According to GGA-PBEsol, In₂GaAl₂N₅ (space group No. 160) has an electron effective mass of 0.12 m_e.

At the r²SCAN level, SrTiF₅ (space group No. 15) (at 1.5 GPa) (remark: without LO-TO splitting) shows a highest zone-center phonon of 591 cm-1.